Computed values

* monoclinic Mg5O6Zn [C2/m], (100) facet, 19.0 Å thick film: DFT (PBEsol) γ_surf 1.00 J/m²